DFT results

TiAg₂Cl₆ (R-3) was studied in PET-MAD-S 1.6 (machine-learned potential), where its G_Hill equals 7.56 GPa, its isotropic Young's modulus in the Voigt–Reuss–Hill (VRH) scheme equals 19.77 GPa, its elastic constant C11 equals 25.70 GPa, its elastic constant C12 equals 13.40 GPa, its elastic constant C13 equals 10.18 GPa and its elastic constant C33 equals 35.74 GPa.